SnSe2O6 (P2_1/c), -2.4% (100) biaxial strain
functional: r²SCANh
calculated E_g: 4.88 eV

Cs2Ca2AsBi (P4mm)
functional: PBEsol
elastic constant C33: 28.73 GPa
elastic constant C44: 6.04 GPa
Hill-averaged Poisson ratio: 0.271
polycrystalline longitudinal sound velocity: 2.689 km s⁻¹
transverse elastic wave velocity in the polycrystal: 1.508 km s⁻¹
Debye characteristic temperature from elastic data: 146.4 K

K4NiP2S8 (P-1)
functional: MACE-MPA-0+D3(BJ) (machine-learned potential)
bulk modulus K: 20 GPa

Au5In (P4/mmm)
functional: HSE06
wavenumber of the lowest-lying optical phonon at the Brillouin zone centre (negative if imaginary): 36.72 cm^-1